| Compound | System | Theory | Remark | Result |
|---|---|---|---|---|
| hydroxylated (101) face of α-cristobalite SiO2 with 4.9 OH nm⁻² present as single silanols | band of the Si-O stretch of OH bonded to Hf and Si (mixed with the motion of the slab's own bonds; one mode per cell) at the reacting site after the step Hf-O-H* + SiH3(NiPr2) → Hf-O-SiH3* + HNiPr2 (earlier: HfCl4 binds at O-H and loses Cl as HCl, then H2O replaces the grafted group's Cl with OH, releasing HCl (three times)), cell area 1.6 nm² | DFT-PBEsol | not checked against measurements; the product may have lower forms | IR intensity per cell with the field normal to the surface 56 km/mol |
| Si(001)-2×1 with all other surface sites capped by H | band of the Si-H stretch of SiH2 bonded to two Si (the higher in wavenumber of 2 such; one mode per cell) at the reacting site before the step Cl* + H* → HCl(g) (with both atoms from the first of two neighbouring top atoms that aren't dimerised (SiH-Cl and SiH-H); each site atom also has an outer H), cell area 2.4 nm² | DFT-PBEsol | not checked against measurements; rough, from few k-points | IR intensity per cell summed over both in-plane directions 4.3 km/mol |